{"formula": "Al4Co2Fe", "sg": "I4/mmm", "xc": "DFT-r2SCAN", "absorption cross section per unit volume of a small sphere in water from 400 to 700 nm [μm²/μm³]": 22, "absorption cross section per unit volume of a small sphere in water from 700 to 1350 nm [μm²/μm³]": 4.4}
{"formula": "Cr3B7O13Br", "sg": "F-43c", "xc": "r²SCAN+U shifted to the HSE06 gap", "long-wavelength index of refraction": 1.77, "high-frequency dielectric constant": 3.15, "index of refraction n for 589 nm light": 1.79, "V_d": 59, "E_onset (direct absorption, α = 1/μm) [eV]": 4.38, "calculated offset of the absorption onset above the band gap [eV]": 0.04}